Computed values

compound & symmetry & case & theory & remark & result & measured \\
\hline
VMo$_3$Cu$_4$Al$_4$ & I4mm & at 16 GPa & r2SCAN+SOC & - & volume 12.8 Å³ per atom & - \\
Sb$_2$Te$_2$O$_7$ & C2/m & - & DFT (PBEsol) & doubtful & hole mass (harmonic mean over directions) 1.656 m_e & - \\
NbCr$_2$C$_2$ & R-3m & +1.5% uniaxial strain along [1-100] & AM05 & - & volume 10.4 Å³ per atom & - \\
ordered Ti$_4$FeZn$_{0.5}$Cd$_{0.5}$ & I4/mmm & +1.5% uniaxial strain along [001] & optB88-vdW & - & density of states within about 0.4 eV of the Fermi level 0.816 states/eV per atom & - \\
BaCdPb & P6$_3$/mmc & - & PET-OMAD-S (machine-learned potential) & doubtful: it relaxed to a cell whose proportions differ from the given one's by over 8% & elastic constant C44 20.82 GPa; Poisson's ratio (Hill average) 0.228; longitudinal speed of sound in a polycrystal 2.542 km/s; transverse speed of sound in a polycrystal 1.509 km/s; elastic Debye temperature 154.5 K & - \\
ordered Cd$_{0.6}$Zn$_{0.4}$Se$_{0.8}$Te$_{0.2}$ & Cm & - & Stillinger-Weber (force field) & - & bulk modulus 58 GPa & - \\
TaIrRuAl & R3m & - & HSE06 hybrid DFT & - & calculated band gap 0.00 eV & - \\
K$_3$LuNb$_2$O$_8$ & P-3m1 & - & DFT (PBEsol) & - & elastic constant C33 94.81 GPa; elastic constant C44 12.32 GPa; Poisson's ratio (Hill average) 0.269; longitudinal speed of sound in a polycrystal 4.253 km/s; transverse speed of sound in a polycrystal 2.390 km/s; elastic Debye temperature 307.9 K & - \\
fluorite cerium(IV) oxide & - & +2.4% uniaxial strain along [110], other dimensions held & r2SCAN meta-GGA & - & energy relative to the unstrained cell 5.695 meV/atom; uniaxial stress, positive in tension 6.317 GPa & - \\
Co$_2$PdNi$_3$As$_3$ & Amm2 & - & SCAN & - & calculated band gap 0.00 eV & - \\
Sc2RuNi & P4/mmm & - & DFT (PBEsol) & - & volume 15.6 Å³ per atom & - \\
LT-TiPtGe & - & +1.5% biaxial strain in the (110) plane & r2SCAN meta-GGA & - & volume 17.8 Å³ per atom & - \\
NiAgIn$_4$ & P4/mmm & at 1.5 GPa & HISS & - & lowest optical phonon at the zone centre (negative if imaginary) 76.36 cm⁻¹ & - \\
LaAg3Si2 & Cmmm & on the lattice of LaAg3Al2 & DFT (PBEsol) & - & electron-phonon coupling constant λ 0.761; electrons' mean free path at 300 K 5.176 nm & - \\
barium metatantalate & P-31m & +3% biaxial strain in the (11-20) plane, other dimensions held & DFT (PBEsol) & - & calculated band gap 4.25 eV & unstrained BaTa2O6 (orthorhombic): band gap 4.1 eV \\
WCo2Ni & P4/mmm & - & PET-OMat-S (machine-learned potential) & - & elastic constant C44 131.7 GPa; Poisson's ratio (Hill average) 0.305; longitudinal speed of sound in a polycrystal 5.562 km/s; transverse speed of sound in a polycrystal 2.943 km/s; elastic Debye temperature 431.4 K & - \\
zinc-blende cadmium(II) sulfide & - & +2% uniaxial strain along [110], other dimensions held & SOGGA11-X & - & calculated band gap 3.77 eV & unstrained CdS (cubic, F-43m): band gap 2.5 eV (direct) \\
Hf$_3$ZrO & Pm-3m & - & DFT (PBEsol) & - & energy of formation -1.13 eV per atom & - \\
Sr4NiPtCu2P4 & Imm2 & -2% biaxial strain in the (001) plane & r2SCAN meta-GGA & - & calculated band gap 0.00 eV & - \\
TiPt5 & Cmmm & - & PBEsol+SOC & - & density of states within about 0.2 eV of the Fermi level 0.790 states/eV per atom & - \\
Zn$_2$Ga$_2$O$_5$ & R3m & -3% biaxial strain in the (10-10) plane & DFT (PBEsol) & - & lowest optical phonon at the zone centre (negative if imaginary) 57.33 cm⁻¹ & - \\
NbCu2Al3 & P4/mmm & - & r2SCAN+SOC & - & energy of formation -0.25 eV per atom & - \\
Rb$_2$KI$_3$ & P-3m1 & - & r2SCAN+D3(BJ) & doubtful: it includes the strain energy of another functional's geometry & energy of formation -1.92 eV per atom & - \\
Ba$_2$TlTaO$_6$ & Fm-3m & - & MACE-MPA-0+D3(BJ) (machine-learned potential) & - & volume 15.3 Å³ per atom & - \\